Calculated properties

Q: What does DD-PBE0 on HSE06 geometries give for a native Si interstitial in 4H-CSi (space group No. 186) (4H polytype, charge +3, spin 1/2, about C3v symmetry, nucleus: C with 4 Si at 1.88 to 1.90 Å, 4.47 Å from the atom with the most spin) (remark: this charge is never the stable one)?
A: The ¹³C Fermi contact term a is 6.19 MHz, the b(¹³C) (where A∥ = a + 2b) is 0.33 MHz and the net spin within the atom's Voronoi cell is 0.002 electrons.